Computed values

rev-vdW-DF2//r2SCAN+rVV10 predicts that the reaction O-Si(OEt)3* + O → O-Si(OEt)2(OCHMe)* + OH (hydrogen abstraction by a radical; following O-H* + Si(OEt)4 → O-Si(OEt)3* + EtOH; the grafted Si is bonded to one O of the surface) on α-cristobalite SiO$_{2}$(101) at a hydroxyl coverage of 4.9 nm⁻² (one OH per silanol Si) (1.63 nm² supercell) (remark: not checked against measurements) has a ΔE$_{rxn}$ (separated reactants → separated products) of -0.34 eV, a net energy change for adsorption plus surface reaction, starting from separated reactants and excluding product desorption of -0.56 eV and a desorption energy E$_{des}$ of the gaseous product of 0.22 eV.
harmonic transition-state theory on rev-vdW-DF2 gives the reaction C2H4* → 2 CH2* on Al-terminated D023-ZrAl3(110) (remark: this method missed its lab check on barriers) a decadic logarithm of the forward rate coefficient in s⁻¹ at 200 °C of -3.7, a decadic logarithm of the forward rate coefficient in s⁻¹ at 300 °C of -0.7, a decadic logarithm of the forward rate coefficient in s⁻¹ at 400 °C of 1.4, a common logarithm of the rate constant of the back reaction in s⁻¹ per site, at 300 °C and unit coverages of -6.5 and a log10 of the reaction probability per gas-surface collision at 300 °C of -8.6.
r2SCAN+rVV10//rev-vdW-DF2 predicts that Ti(CH3CH(CH3)O)4 adsorbed on Si-terminated C54-TiSi2(111) precovered with 7.7 Cl per nm² (surface cell area 1.82 nm²) (remark: the same calculation in rev-vdW-DF2 missed its lab check on clean surfaces; the surface itself rearranges; an adsorbed state may be short-lived; may include a further rebuilding of the surface; the clean surface was searched harder than the layer; it binds differently on the clean surface) has a ΔE$_{ads}$ relative to the clean surface (positive = weaker adsorption) of 1.28 eV.
DFT-r2SCAN predicts that Be on Ta's site in amorphous Ru37Ta37N26 (mean over sites) (remark: not checked against measurements; a learned potential made the glass; some hops differ from the host atom's; only 2 sites gave a value; sites were chosen for an easy hop of the host's atom) has a binding energy with an adjacent tantalum vacancy, positive when binding is favorable of 0.52 eV.
DFT-PBEsol predicts that AlNi$_{3}$ [Pm$\bar{3}$m, no. 221] (L12-ordered, fully relaxed [110] tensile test) has a smallest Christoffel matrix eigenvalue ρv² over all directions at 6.2% tensile strain of 14.8 GPa.
r2SCAN+rVV10 gives the 8-formula-unit CaTiO$_{3}$ perovskite supercell with 2 Pb substituted for Ca (one special quasirandom structure, stress-free, space group P42mc) (remark: not checked against measurements) an average Ti–ligand bond length of 1.938 angstrom, a min. Ti bond length of 1.824 angstrom and an effective co-ordination number of titanium of 5.5.
HISS gives an As dangling bond (backed by two Ga and one As) with added OH near the interface of Al2O3 on As-terminated GaAs(001) (1.2 Å into the GaAs from interface 2, the lower As-terminated (001) face of GaAs against Al2O3) (remark: one site in one model; the site was built around H, so may be tight; a lower structure may be missing; the passivant doesn't stay bonded at the defect; the defect moves or rebonds away from this site; its depth differs with its charge; not checked against measurements) a passivation ΔE referenced to molecular O$_{2}$ and H$_{2}$, midgap Fermi level of GaAs, negative if exothermic of -3.65 eV and an energy of passivation by H$_{2}$O with release of 1/2 H$_{2}$ (exothermic if negative), Fermi level at mid-gap of GaAs of -0.90 eV.
DFT-r2SCAN predicts that H diffusion along the coincidence interface of Cu(111) with Ti(0001) (4:3 surface unit cells, twist angle 30°, in-plane strain in Ti of -0.6% and -0.6%) (remark: this method missed its lab check; an idealized interface; the defect probably lies lower away from the interface) has an interstitial H migration energy along [$\bar{1}$01] of 0.38 eV and an interstitial H migration energy along [1$\bar{2}$1] of 0.38 eV.
PBEsol at r2SCAN's lattice gives the complex formed by the O self-interstitial and the O self-interstitial (O$_{i}$–O$_{i}$) in HfO$_{2}$ [Pca2$_{1}$, no. 29] (charge +2, at a 3-fold site of O, C1 symmetry, local vibrational mode: the 3rd highest of 3, mainly a stretch of O-O) (remark: its lab check passed, but had no case like this) a ν$_{harm}$ of 824 cm⁻¹.
r2SCAN on r2SCAN+rVV10 geometries predicts that 2H-MoS2 (P63/mmc) with Sb on 1% of the S sites (3.7×10²⁰ cm⁻³) (bulk layered crystal, periodic array of neutral dopants, at the undoped r2SCAN+rVV10 lattice, no spin-orbit coupling) (remark: not checked against measurements) has an E$_{C}$,K − E$_{CBM}$ (undoped host) of 0.064 eV and a change upon doping in the energy offset of the K conduction valley from the CBM of 0.017 eV.
DD-PBE0 on HSE06 geometries gives Mg-site Pb (Pb$_{Mg}$) in MgO [Fm$\bar{3}$m, no. 225] (charge +1, spin 1/2, about Oh symmetry, nucleus: Mg with 6 O at 2.06 to 2.16 Å, 3.06 Å from the atom with the most spin, mean of 12 alike) (remark: the isotropic part lacks core polarization) an isotropic HFCC of magnesium-25 of 0.63 MHz and an axial component b of the ²⁵Mg hyperfine tensor (A$_{∥}$ = A$_{iso}$ + 2b) of -0.06 MHz.
harmonic transition-state theory on r2SCAN+rVV10//rev-vdW-DF2 predicts that (CH3)2NNH2* dissociation into N(CH3)2* and NH2* on F-precovered Rh(111) (9.9 F/nm²) (surface cell area 1.01 nm²) (remark: the same calculation in rev-vdW-DF2 missed its lab check on clean surfaces' barriers; the barrier may be too high, as the path starts above the reactants' lowest state; any barrier to entering the layer is left out; the slab's lower magnetic state isn't used; may be too fast, as any rise to the separated fragments isn't counted) has a log10 γ (reaction probability per gas-phase collision with the surface, no blocking by the layer, 300 °C) of 0.0.
r2SCAN on r2SCAN+rVV10 geometries gives the reaction Mg-O + HF → Mg-F + H-O of one molecule with one Mg-O bond in MgAl$_{2}$O$_{4}$ glass (one site picked for a low TS, d(Mg–O) = 1.96 Å, CN(attacked Mg) = 5 O, CN(leaving O) = 2 Al + 1 Mg, angles to the bond at O = 109°, 133°) (remark: not checked against measurements; a learned potential made the glass; other bonds change too; the search is unsure in glasses with a metal) a relative energy ΔE of the reactant complex (free gas + empty glass = 0) of -0.43 eV.
harmonic transition-state theory on RPBE//rev-vdW-DF2 gives the reaction MoCp2* → Mo(Cp)* + (Cp)* on Si-terminated hexagonal MoSi2(10-11) (remark: the surface itself rearranges) a decadic logarithm of the forward rate coefficient in s⁻¹ at 200 °C of 6.5, a decadic logarithm of the forward rate coefficient in s⁻¹ at 300 °C of 7.8 and a decadic logarithm of the forward rate coefficient in s⁻¹ at 400 °C of 8.8.
r2SCAN on HSE06 geometries predicts that the complex formed by Al-site Zn and an Al monovacancy (Zn$_{Al}$–V$_{Al}$) in w-AlN (charge 0, spin 1, about Cs symmetry, nucleus: Al with 4 N at 1.84 to 1.89 Å, 1.89 Å from the atom with the most spin, mean of 2 alike) (remark: the ground state is unsure; may be spin-contaminated) has a ²⁷Al quadrupolar coupling constant of 4.34 MHz and a Voronoi atomic spin population ρ of -0.002 electrons.
binary-encounter-Bethe (BEB) theory on Hartree-Fock orbitals with an ωB97M-V threshold predicts that gaseous SnMe2(tBu) (name: (tert-butyl)dimethyltin) (remark: this method missed its lab check) has a σ$_{max}$ (total electron-impact ionization) of 21.0 Å².